[PBEsol] Fe7Ni (Cmmm), (001) biaxial strain, ε = +1.2% (remark: doubtful): E(ε) − E(0) = 3.360 meV atom⁻¹
[PBEsol] TiAu2 (I4/mmm), (110) biaxial strain, ε = -0.75% (remark: doubtful): E(ε) − E(0) = 2.630 meV atom⁻¹
[r2SCAN] orthorhombic NiGe (Pnma), -1% biaxial strain in the (001) plane (remark: doubtful): E(ε) − E(0) = 2.415 meV atom⁻¹
[PET-OMat-S (machine-learned potential)] ordered AlAs0.4Sb0.6 (R-3m), ε_[0001] = +2%, uniaxial: E(ε) − E(0) = 0.354 meV atom⁻¹, longitudinal stress in uniaxial tension (+) or compression (−) = 0.442 GPa
[modified Tersoff (force field)] hexagonal diamond elemental silicon, +2.25% [0001]/[1-100] shear strain: E(ε) − E(0) = 1.866 meV atom⁻¹, τ_shear = 1.322 GPa
[MEAM (force field)] CrCo3 (I4/mmm), (001) biaxial strain, ε = +0.5%: E(ε) − E(0) = 0.369 meV atom⁻¹, mean in-plane stress σ_∥ (positive = tensile) = 1.056 GPa
[MACE-MPA-0 (machine-learned potential)] plutonium diselenide (P4/nmm), (001) biaxial strain, ε = +1%: E(ε) − E(0) = 2.110 meV atom⁻¹, mean in-plane stress σ_∥ (positive = tensile) = 1.434 GPa
[PET-OMat-S (machine-learned potential)] NaSr2Fe2N3 (C2/c), -4.5% uniaxial deformation along [100], cell otherwise fixed: E(ε) − E(0) = 9.129 meV atom⁻¹, longitudinal stress in uniaxial tension (+) or compression (−) = -4.210 GPa
[r2SCAN] ordered Ba0.5Ca0.5Pb2 (Pnma), (010) biaxial strain, ε = +3% (remark: doubtful): E(ε) − E(0) = 10.87 meV atom⁻¹
[PBEsol] LaRu2FeO6 (R3), (0001) biaxial strain, ε = +2.4% (remark: doubtful): E(ε) − E(0) = 8.286 meV atom⁻¹, mean in-plane stress σ_∥ (positive = tensile) = 5.048 GPa
[MACE-MPA-0 (machine-learned potential)] HfMnCoPt (Pmmm), (001) biaxial strain, ε = +1%: E(ε) − E(0) = 2.347 meV atom⁻¹, mean in-plane stress σ_∥ (positive = tensile) = 2.485 GPa
[PET-OMat-S (machine-learned potential)] Sr2MgNbO6 (C2/m), (001) biaxial strain, ε = +3%: E(ε) − E(0) = 14.57 meV atom⁻¹, mean in-plane stress σ_∥ (positive = tensile) = 5.698 GPa
[PBEsol] Cs2PbTe2 (Ibam), +1.2% biaxial strain in the (001) plane: E(ε) − E(0) = 1.096 meV atom⁻¹, mean in-plane stress σ_∥ (positive = tensile) = 0.300 GPa
[PET-OMat-S (machine-learned potential)] ordered Zr0.5Ti0.5O2 (P-421m), ε_[001] = +2%, uniaxial: E(ε) − E(0) = 4.920 meV atom⁻¹, longitudinal stress in uniaxial tension (+) or compression (−) = 6.610 GPa
[PBEsol] KVCl6 (F-43m), ε_[111] = -2%, uniaxial: E(ε) − E(0) = 0.494 meV atom⁻¹, longitudinal stress in uniaxial tension (+) or compression (−) = -0.245 GPa
[MACE-MPA-0+D3(BJ) (machine-learned potential)] ordered K2LiAl0.5Ga0.5P2 (I222), (001) biaxial strain, ε = -0.75%: E(ε) − E(0) = 0.596 meV atom⁻¹, mean in-plane stress σ_∥ (positive = tensile) = -0.584 GPa
[PET-OMat-S (machine-learned potential)] gallium antimonate (C2/m), +0.75% [010]/[001] shear strain: E(ε) − E(0) = 0.106 meV atom⁻¹, τ_shear = 0.336 GPa
[EAM (force field)] Heusler TaCo2Al, (001) biaxial strain, ε = +0.5%: E(ε) − E(0) = -0.008 meV atom⁻¹, mean in-plane stress σ_∥ (positive = tensile) = 0.009 GPa
[LDA] ordered CdSe0.25Te0.25S0.5 (Amm2), (100) biaxial strain, ε = +1.6%: E(ε) − E(0) = 3.694 meV atom⁻¹, mean in-plane stress σ_∥ (positive = tensile) = 1.306 GPa
[PBEsol] CuInSi2O6 (R3), (0001) biaxial strain, ε = -0.5%: E(ε) − E(0) = 0.786 meV atom⁻¹, mean in-plane stress σ_∥ (positive = tensile) = -2.244 GPa
[PBEsol] Pb3SnMgTe5 (R3m), ε_[11-20] = -3%, uniaxial: E(ε) − E(0) = 4.559 meV atom⁻¹, longitudinal stress in uniaxial tension (+) or compression (−) = -1.541 GPa
[MACE-MPA-0 (machine-learned potential)] ordered RhPdSb0.5As0.5 (P4mm), ε_[110] = -2%, uniaxial: E(ε) − E(0) = 3.034 meV atom⁻¹, longitudinal stress in uniaxial tension (+) or compression (−) = -2.979 GPa
[CHGNet 0.3.0 (machine-learned potential)] wolframite-type indium orthovanadate (P2/c), (100) biaxial strain, ε = +2%: E(ε) − E(0) = 4.548 meV atom⁻¹, mean in-plane stress σ_∥ (positive = tensile) = 3.031 GPa
[r2SCAN] ideal beta-cristobalite silicon dioxide, ε_[111] = +1.5%, uniaxial: E(ε) − E(0) = 2.474 meV atom⁻¹, longitudinal stress in uniaxial tension (+) or compression (−) = 3.309 GPa
[GFN1-xTB (tight binding)] ordered Ga0.25Al0.75As (R3m), (0001) biaxial strain, ε = -2%: E(ε) − E(0) = 7.528 meV atom⁻¹, mean in-plane stress σ_∥ (positive = tensile) = -2.786 GPa
[PET-OMat-S (machine-learned potential)] ordered Zn0.5Cd0.5Te (P-4m2), ε_[110] = +3%, uniaxial: E(ε) − E(0) = 2.837 meV atom⁻¹, longitudinal stress in uniaxial tension (+) or compression (−) = 0.945 GPa
[PET-OMAD-S (machine-learned potential)] RhAs (Pnma), -0.8% uniaxial strain along [001]: E(ε) − E(0) = 0.432 meV atom⁻¹, longitudinal stress in uniaxial tension (+) or compression (−) = -1.107 GPa
[r2SCAN+rVV10] WMo2Te6 (C2/m), (001) biaxial strain, ε = -1.2%: E(ε) − E(0) = 2.098 meV atom⁻¹, mean in-plane stress σ_∥ (positive = tensile) = -1.119 GPa
[PBEsol] TiSSe, 2D sheet, ε_yy = +4%, other strain components zero, y in-plane and ⊥ shortest lattice vector (remark: doubtful): E(ε) − E(0) = 10.89 meV atom⁻¹
[MACE-MPA-0 (machine-learned potential)] KRuO3 (R-3), under biaxial strain of +4.5% in the (0001) plane, other dimensions fixed: E(ε) − E(0) = 47.50 meV atom⁻¹, mean in-plane stress σ_∥ (positive = tensile) = 10.15 GPa
[PET-OMat-S (machine-learned potential)] In3Al2P2Sb3 (R3m), -1.2% uniaxial strain along [1-100]: E(ε) − E(0) = 0.837 meV atom⁻¹, longitudinal stress in uniaxial tension (+) or compression (−) = -0.771 GPa
[SevenNet-l3i5 (machine-learned potential)] ordered Ta0.625Nb0.375 (P4/mmm), under biaxial strain of +1.5% in the (001) plane, other dimensions fixed: E(ε) − E(0) = 10.02 meV atom⁻¹, mean in-plane stress σ_∥ (positive = tensile) = 5.636 GPa